Computed values

Q: What does RPBE-D3//r2SCAN+rVV10 give for pyridine adsorbed on bare anatase TiO2(001) (molecular adsorption, coverage 0.78 nm⁻²) (remark: the real surface's reconstruction is left out; the surface is metastable, as it has a lower form; a bond of the surface opens)?
A: The adsorption energy (negative if bound) is -1.41 eV.

Task: estimate the r2SCAN+rVV10 result for a Hf atom (in C7H17HfN2O2; bonded to 2 N and 2 O, and to 2 O of the surface) of the adsorbed product of the step O-Hf(NEtMe)3* + HCOOH → O-Hf(NEtMe)2(O2CH)* + HNEtMe (earlier: Hf(NEtMe)4 binds at O-H and loses NEtMe as HNEtMe) on α-cristobalite SiO$_{2}$(101) slab with single (Q3) silanols at a coverage of 4.9 nm⁻² (surface concentration Γ = 0.61 nm⁻²) (remark: the product may have lower forms).
Answer: vertical distance above the highest heavy atom of the adsorbate-free surface 1.3 Å

Task: estimate the RPBE on rescaled rev-vdW-DF2 geometries result for interstitial H in the Cu(111) subsurface (2.0 × 10¹⁴ H atoms/cm², most stable position in the 2.15–4.3 Å depth range).
Answer: ΔE$_{abs}$ for ½ H$_{2}$(g) → H(abs) (exothermic negative) 0.60 eV

Task: estimate the transition-state theory with Eckart tunneling on ωB97M-V//ωB97X-D3(BJ) result for the gas-phase reaction HfCpCl3 + Si(OCH3)(OSiH3)3 → Hf(CH3O)Cl3 + Si(OSiH3)3(cyclo[CHCHCHCHCH]) (second reactant: a molecular model of a methoxy group; surface modeled: silica) (remark: not checked against measurements; another of the model's groups binds in the highest saddle, which may lie too low).
Answer: log₁₀ of the rate coefficient in cm³ molecule⁻¹ s⁻¹ at 100 °C in the high-pressure limit -35.4, log₁₀ of the rate coefficient in cm³ molecule⁻¹ s⁻¹ at 200 °C in the high-pressure limit -31.7, log₁₀ of the rate coefficient in cm³ molecule⁻¹ s⁻¹ at 300 °C in the high-pressure limit -29.3 and log₁₀ of the rate coefficient in cm³ molecule⁻¹ s⁻¹ at 400 °C in the high-pressure limit -27.5

Task: estimate the PBEsol on HSE06 geometries result for V$_\text{O}$–W$_\text{Hf}$ in m-HfO$_{2}$ (charge +2, spin 1, on the O site with 3 Hf at a mean 2.08 Å, about C1 symmetry, nucleus: W with 6 O at 1.93 to 2.23 Å, part of the defect and with the most spin).
Answer: integrated spin magnetization in the atom's Voronoi volume 1.217 electrons

Q: What does HSE06 hybrid DFT give for S$_\text{O}$–Ag$_\text{Zn}$ in ZnO (energetically preferred configuration in each charge state) (remark: not checked against measurements)?
A: The formation energy change ΔE$_{form}$ of the defect in charge state 0 for a -1.5% hydrostatic change in cell volume is 243 meV, the formation energy change ΔE$_{form}$ of the defect in charge state 0 for a +1.5% hydrostatic change in cell volume is -236 meV, the strain-induced shift in formation energy under -2% in-plane biaxial strain on (001), charge state q = 0 is 494 meV, the strain-induced shift in formation energy under +2% in-plane biaxial strain on (001), charge state q = 0 is -503 meV, the formation energy at -1% strain under [100] uniaxial stress relative to the unstrained crystal, charge state 0, energetically most favourable orientation is 67 meV and the formation energy at +1% strain under [100] uniaxial stress relative to the unstrained crystal, charge state 0, energetically most favourable orientation is -75 meV.

Q: What does r2SCAN meta-GGA give for a Zn atom (bonded to 3 O and 1 H; to 4 O without the defect; 1.67 Å from the defect) at interstitial H (charge -1; as H on metal; nearest metals Zn at 1.6 Å, Zn at 1.7 Å, Ga at 2.7 Å, Zn at 3.0 Å and Ga at 3.5 Å) in amorphous Ga-Zn-O with Ga:Zn = 1:2 (remark: not checked against measurements; a learned potential made the glass; usually not the lowest form at this charge; includes a lasting rearrangement of the glass; without the cell's charged background, about 0.2 eV higher per unit of positive charge; with the core hole its sign may differ)?
A: The initial-state ΔBE(Zn 1s) vs. the Zn mean in the defect-free film is 0.73 eV and the initial-state contribution to the Zn 1s binding energy shift, referenced to the same atom with no defect present is 0.02 eV.

Q: What does HSE06 hybrid DFT give for V$_\text{O}$–S$_\text{O}$ in beta-Ga$_{2}$O$_{3}$ (charge +1, spin 1/2, on the O site with 3 Ga at a mean 1.91 Å and the O site with 3 Ga at a mean 1.91 Å, about C1 symmetry, nucleus: O with 3 Ga at 1.84 to 1.95 Å, 1.85 Å from the atom with the most spin) (remark: this charge is never the stable one)?
A: The oxygen-17 hyperfine interaction tensor eigenvalue closest to zero is -23.9 MHz, the ¹⁷O HFC principal value A$_{ii}$ (second largest in magnitude) is -24.2 MHz, the ¹⁷O A-tensor eigenvalue of largest magnitude is -44.8 MHz and the core contribution to the ¹⁷O Fermi contact term is 5.12 MHz.

Task: estimate the optB88-vdW on rev-vdW-DF2 geometries result for an ordered monolayer of the alcohol C8H18O (R-OH → RO* + ½ H2, R = octyl) on pristine Al(111) (molecules packed at 4.15 per nm², 2 to a cell) (remark: this kind of calculation missed its lab check; such changes were mostly too negative; noisy by about 0.05 eV; a thicker slab binds a little more weakly).
Answer: work-function modification Δϕ due to the coating -1.48 eV

Q: What does HSE06 hybrid DFT give for Au$_\text{Al}$ in α-Al$_{2}$O$_{3}$ in R$\bar{3}$c (charge 0, spin 1, about C3 symmetry, nucleus: Al with 6 O at 1.82 to 1.99 Å, 3.25 Å from the atom with the most spin, mean of 3 alike)?
A: The ²⁷Al nuclear quadrupole coupling constant (NQCC) is -3.36 MHz, the EFG asymmetry parameter η is 0.87, the integrated spin magnetization in the atom's Voronoi volume is 0.000 electrons, the s-projected spin magnetization within the atom's PAW sphere is -0.001 electrons and the atomic d spin population ρ$_{d}$ (PAW sphere) is 0.001 electrons.

Task: estimate the optB88-vdW//rev-vdW-DF2 result for SiH$_{3}$SiH$_{2}$SiH$_{2}$* on CO-precovered Ni-terminated δ-Ni$_{2}$Si(100) (cell axes ordered b < a < c, 5.7 CO per nm²) (surface cell area 1.05 nm²) (remark: the same calculation in rev-vdW-DF2 missed its lab check on clean surfaces; the layer rearranges into a higher form than its reference, and a lower one may exist).
Answer: formation energy ΔE$_{f}$ with respect to gaseous SiH$_{4}$ and H$_{2}$ -1.45 eV

Task: estimate the r2SCAN with a full core hole result for an O atom (neighbours In at 2.06 Å (which has 6 O), In at 2.11 Å (5 O), In at 2.13 Å (7 O)) in amorphous In-Ga-O with In:Ga = 2:1 (sample 3, generated by quenching, no defect introduced, smeared by 1 eV, energy axis anchored to the peak position measured for ZnO) (remark: such values missed their lab check; a learned potential made the glass).
Answer: O K-edge absorption onset at a cross section of 0.25 Mb 531.18 eV, centroid energy of the O K-edge absorption spectrum between 528 and 548 eV 538.47 eV, energy of the 1st of 2 peaks in the oxygen K-edge X-ray absorption spectrum 533.0 eV and O K-edge absorption peak energy (2nd of 2 peaks) 537.7 eV

Q: What does r2SCAN meta-GGA give for a Ga atom (bonded to 5 O; to 4 O without the defect; 3.46 Å from the defect) at an O vacancy holding one H (charge -1; as H on metal; the missing O was bonded to 1 In, 1 Ga and 2 Zn; nearest metals In at 2.0 Å, Zn at 2.0 Å, Zn at 2.1 Å, Ga at 2.2 Å and Zn at 3.4 Å) in amorphous mixed oxide of indium, gallium and zinc in the atomic proportions 1:1:2 (remark: such values missed their lab check; a learned potential made the glass; metals trap two of the electrons, and in HSE06 such forms are almost never as stable as charge +1)?
A: The gallium-71 quadrupolar coupling C_Q is 13.0 MHz and the EFG asymmetry parameter η is 0.43.

Q: What does r2SCAN+rVV10 on rev-vdW-DF2 geometries give for an ordered monolayer of the thiol C6H6S (R-SH → RS* + ½ H2, R = phenyl) on bare WC(0001), ending in W (3.9 molecules per nm², 2 per cell) (remark: this kind of calculation missed its lab check; such changes were mostly too negative; a ring has leant over, and binds through its carbons)?
A: The work-function modification Δϕ due to the coating is -2.17 eV.

Task: estimate the ωB97M-V//ωB97X-D3(BJ) result for the product complex of the gas-phase reaction Ru(C2H5)Cp(CO)2 + Si(OH)3(Si(OH)3) → Ru(Si(OH)3)(C2H5)(CO)2 + Si(OH)3(cyclo[CHCHCHCHCH]) (singlet; second reactant: a molecular model of an oxygen vacancy, which is an Si-Si bond; surface modeled: silica) (remark: not checked against measurements).
Answer: relative enthalpy ΔH at 298 K (isolated reactants taken as zero) -40.6 kJ/mol

Task: estimate the r2SCAN with HSE06 band edges result for Mn$_\text{Zn}$ in ordered Mg$_{0.5}$Zn$_{0.5}$O in Pmc2$_{1}$ (ordered phase of the alloy) (remark: less sure for a partly filled d or f shell; the host's gap may be too narrow; this method missed its lab check).
Answer: charge-state transition level (+2/+1) referenced to the VBM 0.89 eV, charge-state transition level (+2/+1) under the CBM 2.98 eV, charge-state transition level (+1/0) referenced to the VBM 1.85 eV and charge-state transition level (+1/0) under the CBM 2.02 eV

Q: What does r2SCAN with semicore states give for an O atom (bonded to 2 In and 1 Ga at 1.79 to 2.30 Å) in amorphous In-Ga oxide (In:Ga = 1:2) (defect-free, quenched sample 5) (remark: such values missed their lab check; a learned potential made the glass)?
A: The ¹⁷O quadrupole coupling constant (C_Q) is 5.83 MHz.

Task: estimate the ωB97X-D3(BJ) result for gaseous Fe(CO)4(PMe3) (name: tetracarbonyl(trimethylphosphine)iron).
Answer: stockholder (Hirshfeld) charge on Fe -0.13 e, algebraically smallest Hirshfeld charge of an individual carbon monoxide ligand -0.08 e, maximum Hirshfeld ligand charge q$_{max}$(CO) 0.00 e and q$_{Hirshfeld}$(PMe3) 0.36 e

Task: estimate the PBEsol (partly with r2SCAN force constants) + T-matrix and Boltzmann transport result for H$_\text{i}$ in ZnInGaO$_{4}$ in R3m (modeled as ordered, q = +1 defects at 1E20/cm³, no phonon scattering by electrons or holes) (remark: the same calculation in r2SCAN missed its lab check on dopants that give free carriers; the defect's scattering is probably a little low; the real, disordered material conducts heat much less well; rough, as an atom is too loosely held to be harmonic).
Answer: mean phonon-defect scattering rate τ⁻¹ at 1 THz from the force-constant perturbation V$_{K}$ alone 2.6 ns⁻¹, mean phonon-defect scattering rate τ⁻¹ at 1.5 THz from the force-constant perturbation V$_{K}$ alone 26 ns⁻¹ and mean phonon-defect scattering rate τ⁻¹ at 2 THz from the force-constant perturbation V$_{K}$ alone 100 ns⁻¹

Task: estimate the harmonic transition-state theory on r2SCAN+rVV10//rev-vdW-DF2 result for the bond scission of adsorbed CH$_{3}$C(CH$_{2}$)O that gives CH$_{3}$C(CH)O* and H* on tungsten (110) (remark: the same calculation in rev-vdW-DF2 missed its lab check on barriers).
Answer: base-10 logarithm of the forward reaction rate constant in s⁻¹ at 200 °C 9.8, base-10 logarithm of the forward reaction rate constant in s⁻¹ at 300 °C 10.4, base-10 logarithm of the forward reaction rate constant in s⁻¹ at 400 °C 10.8 and log10 of the reverse rate constant in s⁻¹ at 300 °C, per site at unit coverages 2.9

Q: What does rev-vdW-DF2 give for atomic O at the stepped Ir(211) surface (least strongly bound atom of the O adlayer (15.1 nm⁻², 11 per cell), lowest-energy site, other adatoms remaining on the surface)?
A: The maximum host-atom displacement induced by all O atoms in the cell is 0.54 Å and the substrate distortion energy E$_{dist}$ per cell from all oxygen atoms combined is 2.87 eV.

Task: estimate the HSE06 on r2SCAN+rVV10 geometries result for polar orthorhombic (Pca21) HfO2 with Tb on 6.25% of the cation sites and compensating vacancies on 1.56% of the O sites (stress-free, one quasi-random Hf30Tb2O63 cell, uniform polarization reversal with oxygen crossing the cation planes, through Pbcm) (remark: not checked against measurements).
Answer: barrier height for polarization switching 189.1 meV per formula unit

Q: What does HSE06 on r2SCAN geometries give for an O atom (bonded to 2 In, 1 Ga and 1 Zn; 3.10 Å from the defect) at interstitial H (charge -1; as a hydroxyl; nearest metals Ga at 2.3 Å, Ga at 2.5 Å, Ga at 2.5 Å, Ga at 2.9 Å and In at 3.3 Å) in amorphous mixed oxide of indium, gallium and zinc in the atomic proportions 1:4:1 (remark: such values missed their lab check; a learned potential made the glass; metals trap two of the electrons, and in HSE06 such forms are almost never as stable as charge +1; includes a lasting rearrangement of the glass)?
A: The ¹⁷O quadrupole coupling constant (C_Q) is -3.24 MHz.

Task: estimate the r2SCAN+rVV10 result for zinc blende Al0.67Sc0.33N with C on 2.08% of the anion sites and O on 2.08% of the anion sites (stress-free, one quasi-random Al32Sc16CN46O cell) (remark: not checked against measurements).
Answer: ΔE relative to wurtzite 111.4 meV per formula unit

Task: estimate the optB88-vdW on rev-vdW-DF2 geometries result for an ordered monolayer of the thiol C11H25NS (R-SH → RS* + ½ H2, R = 11-aminoundecyl) on pristine Ta(110) (molecules packed at 4.35 per nm², 1 to a cell) (remark: not checked against measurements; noisy by about 0.05 eV).
Answer: bare-surface work function Φ$_{0}$ 4.99 eV

Q: What does HSE06 on r2SCAN+rVV10 geometries give for rock-salt AlN co-doped with 8.33 at.% Li and 8.33 at.% P (cation basis) (σ = 0, single SQS configuration, Al$_{40}$Li$_{4}$P$_{4}$N$_{48}$) (remark: the same calculation in r2SCAN+rVV10 missed its lab check)?
A: The ΔE relative to wurtzite is 215.3 meV per formula unit.

Q: What does DFT (PBEsol) give for an isolated Mo adatom at a close-packed step edge of Pt(100) (remark: the adatom is metastable, as it's lower once it enters or rearranges the surface; functionals disagree on its spin)?
A: The adatom energy at the step bottom relative to the terrace is -0.388 eV.

Q: What does HSE06 on r2SCAN geometries give for an O atom (bonded to 3 In and 1 Ga; 2.73 Å from the defect) at an O vacancy holding two H (charge +2; as one H on metal and a hydroxyl; the missing O was bonded to 3 In and 1 Ga; nearest metals Ga at 2.0 Å, In at 2.1 Å, In at 2.2 Å, In at 2.4 Å and In at 3.6 Å) in amorphous In-Ga-O with In:Ga = 3:1 (remark: such values missed their lab check; a learned potential made the glass)?
A: The ¹⁷O quadrupole coupling constant (C_Q) is -2.67 MHz.

Task: estimate the r2SCAN meta-GGA result for an In atom (bonded to 5 O; 2.54 Å from the defect) at interstitial H (charge +1; as a hydroxyl; nearest metals Ga at 2.3 Å, In at 2.5 Å, Ga at 2.8 Å, In at 2.9 Å and Zn at 3.0 Å) in amorphous In-Ga-Zn oxide (In:Ga:Zn = 5:1:3) (remark: not checked against measurements; a learned potential made the glass; includes a lasting rearrangement of the glass; without the cell's charged background, about 0.2 eV higher per unit of positive charge; with the core hole its sign may differ).
Answer: initial-state ΔBE(In 1s) vs. the In mean in the defect-free film -0.01 eV and initial-state contribution to the In 1s binding energy shift, referenced to the same atom with no defect present 0.23 eV

Task: estimate the r2SCAN meta-GGA result for a Zn atom (bonded to 4 O; 2.89 Å from the defect) at an O vacancy (charge 0; the missing O was bonded to 1 In and 2 Ga; nearest metals Ga at 1.5 Å, Ga at 1.6 Å, In at 2.3 Å, Zn at 2.9 Å and Zn at 2.9 Å) in amorphous mixed oxide of indium, gallium and zinc in the atomic proportions 1:2:1 (remark: not checked against measurements; a learned potential made the glass; with the core hole its sign may differ).
Answer: initial-state ΔBE(Zn 1s) vs. the Zn mean in the defect-free film -0.44 eV and initial-state contribution to the Zn 1s binding energy shift, referenced to the same atom with no defect present 0.02 eV

Task: estimate the r2SCAN meta-GGA result for Zr migration by the vacancy mechanism in ZrC in Fm-3m (self-diffusion, rich limits set by the pure elements or spontaneous vacancies, ignoring other compounds) (remark: this method missed its lab check; a lower resting form isn't counted; diffusion in real samples may be far faster).
Answer: Zr-rich activation energy for diffusion via equilibrium vacancies 11.95 eV and C-rich activation energy for diffusion via equilibrium vacancies 10.81 eV

Q: What does LAK on r2SCAN geometries give for diamond (Fd-3m) with B on 0.781% of the C sites (1.4×10²¹ cm⁻³) (periodic array of neutral dopants, at the undoped r2SCAN lattice, no spin-orbit coupling) (remark: not checked against measurements)?
A: The cell volume times rms matrix element of the dopant potential between valence states separated by 0.76 Å⁻¹ and lying 0.51 eV from the band edge is 22 eV Å³.